Simulation summary

Ca3AuAl3Si2 (space group P-62m, No. 189) / MACE-MPA-0 (machine-learned potential) / second-order elastic constant C44: 56.59 GPa / Poisson's ratio (Voigt–Reuss–Hill average): 0.245 / longitudinal wave speed c_L in a polycrystal: 5.702 km s⁻¹ / v_t (polycrystal): 3.315 km s⁻¹ / Debye temperature derived from elastic moduli: 401.7 K
ZnSnSSe (space group Cm) / DFT-r2SCAN (remark: without LO-TO splitting) / highest phonon wavenumber at q = 0 (without LO–TO splitting): 350 cm^-1